DFT results

the aqueous species NbOCl(OH)4²⁻ (octahedrally coordinated, singlet spin state) was studied in B3LYP-D4/C-PCM with 12 explicit outer waters (remark: a species often fell apart among outer waters), where its ⟨d(Nb–Cl)⟩ equals 3.254 angstrom, its ⟨r(Nb–O_oxo)⟩ equals 1.768 angstrom, its Nb–O(H) bond length (avg.) equals 1.999 angstrom, its number of H-bonds donated to outer-shell waters equals 4 and its number of HOH···solute hydrogen bonds from the outer waters equals 10.